Compound & Symmetry & System & Method & Remark & Result & experiment \\
\hline
Sb(BF4)F4 & P21/c & - & G₀W₀@r2SCAN & - & bandgap calculated with G0W0 10.03 eV & - \\
Hf$_{4}$TaN$_{4}$ & I4/m, tetragonal & (001) surface & RPBE & - & RPBE-calculated nitrogen adsorption energy ΔE_N* -2.74 eV & - \\
Hf$_{3}$GeN$_{2}$ & P6$_{3}$/mmc, hexagonal & - & DFT (r2SCAN) & - & formation energy per atom -1.4 eV/atom & - \\
Sb$_{2}$Se & P$\bar{3}$m1, trigonal & - & r2SCAN+rVV10 & - & V/N 29 Å³ per atom & - \\
Ta$_{2}$BS & P6$_{3}$/mmc, hexagonal & (0001) surface, slab: large & RPBE & - & *NH adsorption energy ΔE from RPBE -1.31 eV; *NH$_{2}$ adsorption energy ΔE from RPBE -0.96 eV; RPBE adsorption energy difference (NH minus NH$_{2}$) -0.35 eV & - \\
FePdSb$_{6}$ & C2/m, monoclinic & (110) surface, NM calculation & DFT (r2SCAN) & - & surface energy 0.9 J m⁻² & - \\
La$_{5}$Sn$_{3}$ & P6$_{3}$/mcm, hexagonal & - & r2SCAN+rVV10 & - & maximum atomic magnetic moment μ$_{max}$ 0.32 μB; magnetization 0.12 T; abs(P(E$_{F}$)) 59 %; min(E$_{non}$-FM) − E$_{FM}$ 22 meV per magnetic atom & - \\
ordered Ba$_{0.75}$Sr$_{0.25}$TiO$_{3}$ & I4mm, tetragonal & - & r2SCAN+rVV10 & - & density 5.84 g/cc; energy relative to competing phases 5 meV atom⁻¹; E$_{coh}$ 6.62 eV/atom & - \\
kesterite AZTS & - & - & the study of doping limits (r2SCAN+rVV10, against HSE06's band edges) & - & depth of the n-type pinning level below the bottom of the conduction band 0.27 eV; p-type dopability limit above the valence band edge 0.20 eV & - \\
Li$_{4}$AlTiSi$_{2}$O$_{8}$(PO$_{4}$) & Cc, monoclinic & - & DFT (r2SCAN) & - & computed bandgap 3.3 eV & - \\
bismuth orthotantalate (BiTaO$_{4}$) & P$\bar{1}$, triclinic & - & DFT (r2SCAN) & - & minimum swap energy ΔE$_{swap}$ over pairs of unlike atoms 2.26 eV & - \\
yttrium pentaborate (YB$_{5}$O$_{9}$) & P2$_{1}$/c, monoclinic & - & hybrid DFT (HSE06) & - & computed min. direct gap 7.43 eV & - \\
Sc4Co3Cu & P4/mmm & - & DFT (r2SCAN) & - & formation energy per atom -0.3 eV/atom & - \\
Mg$_{4}$Pd$_{5}$Sb$_{4}$ & P$\bar{4}$3m, cubic & - & r2SCAN+rVV10 & - & net magnetic moment μ 0.0 μB per atom & - \\
LaGaBi$_{2}$ & P6/mmm, hexagonal & - & r2SCAN+rVV10 & with most of the surface rearranged & particle elongation (Gibbs–Wulff construction) 1; flatness of the Wulff construction 1.14; fractional area of the dominant set of symmetry-equivalent faces on the Wulff polyhedron 38 %; average surface energy of the equilibrium crystal shape 0.847 J m⁻²; formation energy of a 5 nm nanoparticle -0.502 eV/atom; sphericity of the equilibrium crystal shape 0.96 & - \\
CaCuO2 & P4/mmm & - & r2SCAN+rVV10 & - & computed bandgap 0.2 eV & band gap 1.5 eV \\
Y4Pt3Si & Pmm2 & neutral Pt vacancy, Pt-rich & DFT (r2SCAN) & - & E$_{form}$ 2.7 eV & - \\
double perovskite ReCoSr2O6 & - & - & DFT (r2SCAN) & - & maximum atomic magnetic moment μ$_{max}$ 2.54 μB; magnetization 0.00 T; abs(P(E$_{F}$)) 0.00 %; min(E$_{non}$-FM) − E$_{FM}$ -5 meV per magnetic atom & - \\
stillwellite-type strontium borophosphate & - & - & DFT (r2SCAN) & - & computed bandgap 6.3 eV & - \\
MgZr$_{3}$C$_{2}$ & P6$_{3}$/mmc, hexagonal & - & DFT (r2SCAN) & - & density 5.18 g/cc; energy relative to competing phases 21 meV atom⁻¹; E$_{coh}$ 6.38 eV/atom; density of states at the Fermi level 0.48 per eV per atom & - \\
Ti$_{2}$CuGa & P4/mmm, tetragonal & - & DFT (r2SCAN) & - & shear modulus G 66 GPa; Young's modulus 169 GPa & - \\
HgGa$_{2}$Te$_{2}$ & R$\bar{3}$m, rhombohedral & - & r2SCAN with spin-orbit coupling & - & Rashba contribution to the spin texture at the conduction band edge (r2SCAN) 0.00 %; ΔE$_{valley}$ (VBM, r2SCAN) 0.000 meV & - \\
La$_{2}$I$_{2}$Cl & R$\bar{3}$m, rhombohedral & - & r2SCAN+rVV10 & - & bulk modulus B$_{0}$ 25 GPa & - \\
Ba2TiO4 & P21/c & - & DFT (r2SCAN) & - & electron polaron level below the CBM 2.01 eV; stabilization energy due to electron self-trapping 0.67 eV; electron self-trapping energy at a metal or metalloid site 0.67 eV & - \\
Ti3Zn3N & Fd-3m & - & r2SCAN+rVV10 & the magnetic order is undecided & maximum atomic magnetic moment μ$_{max}$ 0.18 μB; magnetization 0.00 T; abs(P(E$_{F}$)) 0.00 %; min(E$_{non}$-FM) − E$_{FM}$ -1 meV per magnetic atom & - \\
Cs$_{3}$Te$_{22}$ & I4/m, tetragonal & - & r2SCAN+rVV10 & - & bulk modulus B$_{0}$ 21 GPa & - \\
ZrMoSi & Pnma & (102) surface & DFT (r2SCAN) & - & surface energy 2.6 J m⁻² & - \\
YMoN$_{3}$ & C2/c, monoclinic & - & r2SCAN+rVV10 & - & V/N 14 Å³ per atom & - \\
HfTeSe & P3m1 & (0001) surface & BEEF-vdW, on RPBE's structures & - & H adsorption energy (BEEF-vdW) 1.14 eV & - \\
tetragonal WSi2 & I4/mmm & dilute Sb solute & DFT (r2SCAN) & - & dissolution energy of antimony 2.30 eV; enthalpy of solution of Sb at saturation 2.30 eV; change in supercell volume due to one Sb atom 9.4 Å3 & - \\
Bi7Ru16SbO48 & P-31m & - & hybrid DFT (HSE06) & - & computed bandgap 0.7 eV & - \\
magnesium metaniobate (MgNb$_{2}$O$_{6}$) & P4$_{2}$/mnm, tetragonal & (110) surface & r2SCAN+rVV10 & - & E$_{vac}$ − E$_{VBM}$ 7.5 eV & - \\